Computed values

With r2SCAN-D4/SMD//B3LYP-D4, we obtain for the aqueous cleavage of the Si-N bond of Si(CH2SiH3)(OH)2-NHSiH3 (a cluster model of SiCN) by H2F3⁻ (3 further explicit waters, etchant at 1 mol/L, associative path) (remark: this method missed its lab check; in ωB97M-V/SMD it lies below a neighboring minimum, so is no barrier from that side) a Gibbs energy at 25 °C of the second transition state, where the silicon–nitrogen bond breaks, referenced to infinitely separated reactants of -5.4 kJ/mol.
Calculations on N-doped HfS2 (P3̅m1), 1.04% N_S, 3.1×10²⁰ cm⁻³ (bulk layered material, ordered neutral dopants, lattice constants fixed at pristine r2SCAN+rVV10 values, SOC neglected) with r2SCAN on r2SCAN+rVV10 geometries (remark: not checked against measurements) yield a carrier group velocity at the Fermi surface divided by that of the pristine host band, corrected for the array's zone folding of 0.98, a retained spectral weight (unfolded band, Fermi surface) of 93 %, a N-projected weight of the band at E_F of 0.1 % and a projected weight of the undoped band on the atom to be replaced, at the Fermi surface of 1.0 %.
Calculations on gaseous Ge(OH)(iPr-amd)⁻ (doublet, rearranged, anion of: (N,N'-diisopropylacetamidinato)(hydroxo)germanium) with ωB97X-D3(BJ) (remark: the ion is at best metastable) yield a Ge partial atomic charge (Hirshfeld) of -0.10 e and a Hirshfeld spin density on Ge of 0.73.
With r2SCAN+rVV10, we obtain for monolayer MoS2 with 2.9 × 10¹⁴ cm⁻² of adsorbed hydrogen (surface area of 1.40 nm² per cell) (remark: a rebuilt layer, which a real surface needn't reach) a mean Bader charge before modification of surface Mo bonded to 2 H of the added atoms of 1.33 e, a post-modification mean Bader charge of surface Mo bound to 2 added H of 1.34 e, a ⟨d(Mo–S)⟩ of the intact back bonds before modification for surface Mo bonded to 2 of the added H atoms of 2.403 Å and a post-modification average Mo–S back-bond distance (unbroken bonds) at surface Mo sites with 2 added H of 2.401 Å.